First-principles data

W (110), bare, full inhibitor layer of trichloro(propyl)silane (bound by Si(nPr)Cl3 → SiC3H7* + 3 Cl*), 1.48 nm² surface unit cell, packing density 1.3 molecules/nm² by rev-vdW-DF2//r2SCAN+rVV10 (remark: r2SCAN+rVV10 missed its lab check on layers' densities and losses) -> average ΔE of reaction per molecule -4.85 eV, reaction energy for re-adsorption of the most weakly bound molecule -4.92 eV
a-Si3N4 with 4.3 NH2/nm² and 4.3 NH/nm², full inhibitor layer of acetylacetone (enol) (bound by Hacac + NH2* → C5H7O2* + NH3), 1.16 nm² surface unit cell, packing density 3.4 molecules/nm² by optB88-vdW//r2SCAN+rVV10 (remark: r2SCAN+rVV10 missed its lab check on layers' densities and losses; one patch of a glass that a learned potential made; the slab has a lower form; this layer may not form) -> average ΔE of reaction per molecule -0.44 eV, reaction energy for re-adsorption of the most weakly bound molecule -0.27 eV
amorphous SiO2 with 4.1 OH per nm², full inhibitor layer of 1-hexyne (bound by BuCCH + H* → C6H11*), 1.45 nm² cell, 3.4 molecules per nm² by ωB97M-V//r2SCAN+rVV10 (remark: r2SCAN+rVV10 missed its lab check on layers' densities and losses; one patch of a glass that a learned potential made; the slab has a lower form; this layer may not form) -> average ΔE of reaction per molecule -1.66 eV, reaction energy for re-adsorption of the most weakly bound molecule -1.55 eV
a-Al2O3 with a surface OH coverage of 7.2 per nm², full inhibitor layer of ethanol (bound by EtOH + OH* → C2H5O* + H2O), 1.11 nm² surface unit cell, packing density 5.4 molecules/nm² by HSE06-D3(BJ)//r2SCAN+rVV10 (remark: r2SCAN+rVV10 missed its lab check on layers' densities and losses; one patch of a glass that a learned potential made; the slab has a lower form) -> average ΔE of reaction per molecule -0.10 eV, reaction energy for re-adsorption of the most weakly bound molecule 0.02 eV
bare (100) face of TiN, full inhibitor layer of methoxytrimethylsilane (bound by SiMe3(OMe) → SiC4H11O* + ½ H2), 1.78 nm² surface unit cell, packing density 2.2 molecules/nm² by RPBE//r2SCAN+rVV10 (remark: r2SCAN+rVV10 missed its lab check on layers' densities and losses; its electronic state is in doubt; this layer may not form) -> average ΔE of reaction per molecule 0.74 eV, reaction energy for re-adsorption of the most weakly bound molecule 0.78 eV
bare Mo(110), full inhibitor layer of 1-hexyne (bound by BuCCH → C6H9* + ½ H2), 1.54 nm² cell, 5.9 molecules per nm² by optB88-vdW//r2SCAN+rVV10 (remark: r2SCAN+rVV10 missed its lab check on layers' densities and losses) -> average ΔE of reaction per molecule -3.05 eV, reaction energy for re-adsorption of the most weakly bound molecule -2.06 eV
Ru (0001), bare, full inhibitor layer of 1,3-diisopropylimidazol-2-ylidene (bound by IiPr → C9H15N2* + ½ H2), 1.57 nm² surface unit cell, packing density 1.9 molecules/nm² by optB88-vdW//r2SCAN+rVV10 (remark: r2SCAN+rVV10 missed its lab check on layers' densities and losses) -> average ΔE of reaction per molecule -1.79 eV, reaction energy for re-adsorption of the most weakly bound molecule -1.10 eV
hydroxylated hexagonal La2O3(0001) slab with a surface OH concentration of 10.0 nm⁻², full inhibitor layer of butanethiol (bound by BuSH + OH* → C4H9S* + H2O), 1.20 nm² surface unit cell, packing density 5.8 molecules/nm² by optB88-vdW//r2SCAN+rVV10 (remark: r2SCAN+rVV10 missed its lab check on layers' densities and losses; the slab has a lower form) -> average ΔE of reaction per molecule -0.17 eV, reaction energy for re-adsorption of the most weakly bound molecule -0.08 eV
a-Ta2O5 with a surface OH coverage of 4.7 per nm², full inhibitor layer of acetic acid (bound by AcOH + OH* → C2H3O2* + H2O), 1.27 nm² surface unit cell, packing density 3.9 molecules/nm² by rev-vdW-DF2//r2SCAN+rVV10 (remark: r2SCAN+rVV10 missed its lab check on layers' densities and losses; one patch of a glass that a learned potential made; the slab has a lower form) -> average ΔE of reaction per molecule -0.24 eV, reaction energy for re-adsorption of the most weakly bound molecule -0.02 eV
amorphous WO3 with an OH density of 4.1 nm⁻², as a model of native W oxide, full inhibitor layer of butanethiol (bound by BuSH + OH* → C4H9S* + H2O), 1.46 nm² surface unit cell, packing density 4.1 molecules/nm² by optB88-vdW//r2SCAN+rVV10 (remark: r2SCAN+rVV10 missed its lab check on layers' densities and losses; one patch of a glass that a learned potential made; the full layer is unfavourable at 200 °C and 100 Pa; this layer may not form) -> average ΔE of reaction per molecule -0.01 eV, reaction energy for re-adsorption of the most weakly bound molecule 0.11 eV
amorphous MoO3 with 4.1 OH per nm² (a model of molybdenum's native oxide), full inhibitor layer of butanal (bound by butanal → C4H8O*), 1.46 nm² cell, 4.8 molecules per nm² by HSE06-D3(BJ)//r2SCAN+rVV10 (remark: r2SCAN+rVV10 missed its lab check on layers' densities and losses; one patch of a glass that a learned potential made; some protons have moved; this layer may not form) -> average ΔE of reaction per molecule -0.55 eV, reaction energy for re-adsorption of the most weakly bound molecule -0.33 eV
Cu (111), bare, full inhibitor layer of butylsilane (bound by SiH3(nBu) → SiC4H11* + ½ H2), 1.48 nm² surface unit cell, packing density 6.1 molecules/nm² by rev-vdW-DF2//r2SCAN+rVV10 (remark: r2SCAN+rVV10 missed its lab check on layers' densities and losses; a denser layer of further products may form) -> average ΔE of reaction per molecule -0.80 eV, reaction energy for re-adsorption of the most weakly bound molecule -0.94 eV
a-HfO2 with a surface OH coverage of 6.7 per nm², full inhibitor layer of bis(dimethylamino)dimethylsilane (bound by SiMe2(NMe2)2 + H* → SiC4H12N* + C2H7N), 1.19 nm² surface unit cell, packing density 1.7 molecules/nm² by optB88-vdW//r2SCAN+rVV10 (remark: r2SCAN+rVV10 missed its lab check on layers' densities and losses; one patch of a glass that a learned potential made; sensitive to the site; the full layer is bonded otherwise than a lone molecule) -> average ΔE of reaction per molecule -1.39 eV, reaction energy for re-adsorption of the most weakly bound molecule -1.38 eV
bare RuO2(110), full inhibitor layer of aniline (bound by aniline → C6H6N* + H*), 1.18 nm² cell, 1.7 molecules per nm² by rev-vdW-DF2//r2SCAN+rVV10 (remark: r2SCAN+rVV10 missed its lab check on layers' densities and losses; another form of the layer is likelier; its electronic state is in doubt) -> average ΔE of reaction per molecule -2.27 eV, reaction energy for re-adsorption of the most weakly bound molecule -2.30 eV
a-TiO2 with a surface OH coverage of 4.1 per nm², full inhibitor layer of ethanol (bound by EtOH + OH* → C2H5O* + H2O), 1.46 nm² surface unit cell, packing density 4.1 molecules/nm² by HSE06-D3(BJ)//r2SCAN+rVV10 (remark: r2SCAN+rVV10 missed its lab check on layers' densities and losses; one patch of a glass that a learned potential made; sensitive to the site) -> average ΔE of reaction per molecule -0.17 eV, reaction energy for re-adsorption of the most weakly bound molecule 0.08 eV